In3Se4 (R-3m) by LDA -> density of states within about 0.2 eV of the Fermi level 0.164 states/eV per atom
AuIn2SnBi (P3m1) by SCAN+rVV10 -> density of states within about 0.2 eV of the Fermi level 0.457 states/eV per atom
Ti7GaN2 (Fm-3m) by rMS-RPBEl -> density of states within about 0.2 eV of the Fermi level 1.022 states/eV per atom
TcAgF6 (R-3) by LDA -> density of states within about 0.2 eV of the Fermi level 1.657 states/eV per atom
Ti6In2O (P-3m1), started as P-3m1 by r²SCAN -> density of states within about 0.2 eV of the Fermi level 0.918 states/eV per atom
VFeCoGa (F-43m), +0.8% uniaxial strain along [001] by r²SCAN (remark: doubtful) -> density of states within about 0.2 eV of the Fermi level 0.619 states/eV per atom, mean Fermi velocity 2.052 10⁵ m/s, spin polarisation near the Fermi level 56.52 %, largest spin moment on one atom 1.148 μB, energy relative to the unstrained cell 0.284 meV/atom, uniaxial stress, positive in tension 0.876 GPa
Mg2In3 (R-3m), -4.5% biaxial strain in the (11-20) plane by PBEsol -> density of states within about 0.2 eV of the Fermi level 0.355 states/eV per atom, energy relative to the unstrained cell 22.26 meV/atom, mean in-plane stress, positive in tension -3.231 GPa
Ni2AgCu5 (C2/m), +3% uniaxial strain along [001] by HSE03 -> density of states within about 0.2 eV of the Fermi level 0.265 states/eV per atom, spin polarisation near the Fermi level -15.22 %, largest spin moment on one atom 0.881 μB
NiIrSn8 (C222) by r²SCAN (remark: doubtful) -> density of states within about 0.2 eV of the Fermi level 0.342 states/eV per atom
In4C3 (R-3m) by PBEsol -> density of states within about 0.2 eV of the Fermi level 0.051 states/eV per atom, shear modulus (Hill average) 55.87 GPa, Young's modulus (Hill average) 142.7 GPa, elastic constant C11 200.0 GPa, elastic constant C12 92.49 GPa, elastic constant C13 55.39 GPa
PdSn4 (Ccce), +2% uniaxial strain along [100] by AM05 (remark: doubtful) -> density of states within about 0.2 eV of the Fermi level 0.415 states/eV per atom
Zr2TaS5Te (Cm) by r2SCAN-L (remark: doubtful) -> density of states within about 0.2 eV of the Fermi level 0.408 states/eV per atom
Ag (Fm-3m), +0.75% biaxial strain in the (111) plane by r²SCAN -> density of states within about 0.2 eV of the Fermi level 0.259 states/eV per atom, mean Fermi velocity 14.69 10⁵ m/s
MnPt3 (P4/mmm) by PBEsol+SOC (remark: not the ground state) -> density of states within about 0.2 eV of the Fermi level 1.079 states/eV per atom, largest spin moment on one atom 3.385 μB, largest orbital moment on one atom, in size 0.067 μB; vs measured: MnPt3 (Cu3Au type, Pm-3m): ordered moment = 3.64 μB (for Mn)
Hf5Fe4Ge (P4/mmm) by r²SCAN -> density of states within about 0.2 eV of the Fermi level 0.382 states/eV per atom
AuNiS2 (P2/c) by r²SCAN -> density of states within about 0.2 eV of the Fermi level 0.574 states/eV per atom, energy relative to the C2/c structure 19.13 meV/atom